r2SCAN predicts that titanium(IV) oxide (TiO$_{2}$) (P4$_{2}$/mnm, no. 136) (rutile-type, [001] uniaxial tension, all other stress components relaxed) (remark: past the first instability in r2SCAN) has a [100] lateral strain at a longitudinal tensile strain of 30% of -7.2 %, a [100] lateral strain at a longitudinal tensile strain of 32.5% of -7.4 %, a [100] lateral strain at a longitudinal tensile strain of 35% of -7.7 %, a [100] lateral strain at a longitudinal tensile strain of 37.5% of -7.9 %, a [100] lateral strain at a longitudinal tensile strain of 40% of -8.0 % and a [100] lateral strain at a longitudinal tensile strain of 42.5% of -8.2 %.

HSE06 on r²SCAN+rVV10 geometries gives vacancy-compensated Lu-doped Pca2₁ Hf$_{0.5}$Zr$_{0.5}$O$_{2}$, Lu on 6.25% of cation sites and vacancies on 1.56% of O sites (in-plane cell vectors of the polar phase's (111) plane scaled by 0% biaxial strain, own orientation of lowest energy, one special quasi-random Hf$_{15}$Zr$_{15}$Lu$_{2}$O$_{63}$ cell) (remark: not checked against measurements) a computed E$_{gap}$ (counting any defect levels) of 4.93 eV.

harmonic transition-state theory on rev-vdW-DF2 predicts that the reaction H2O2* → OOH* + H* on Mo(110) precovered with 12.5 CO per nm² (1.12 nm² cell) (remark: this method missed its lab check on clean surfaces' barriers; the barrier may be far too high, as the path may not begin at the reactant's lowest pose; only an estimate, as no saddle converged; may be too fast, as any rise to the separated fragments isn't counted; a reactant or product has no intact minimum) has a log10(k$_{1}$/s⁻¹), forward step, T = 200 °C of 8.5, a log10(k$_{1}$/s⁻¹), forward step, T = 300 °C of 9.3 and a log10(k$_{1}$/s⁻¹), forward step, T = 400 °C of 9.9.

rev-vdW-DF2//r²SCAN+rVV10 predicts that the etch step *GaF2 + HCl(g) → *GaF2-Cl + H (on 1 O) (HCl splitting its H-Cl bond) on fluorinated β-Ga$_{2}$O$_{3}$(010) (2.9 nm⁻² terminal F, 8.7 nm⁻² bridging F) (at a site with one Ga that starts bonded to F at 1.75, F at 1.99, O at 1.87, O at 1.87 and O at 2.05 Å, 1.37 nm² cell) (remark: not checked against measurements; the surface is metastable, as it has a lower form) has a barrier height ΔE‡ above the adsorbed pre-reaction complex of 0.47 eV, a transition-state energy minus the sum of the isolated reactant energies of -0.14 eV and an E$_{a}$ (reverse) of 0.41 eV.